DFT results

Compound, Symmetry, Functional, Harmonic mean of the directional hole effective masses [mₑ]
Ca4Hf3O10, "I4/mmm, #139", r²SCAN, 1.383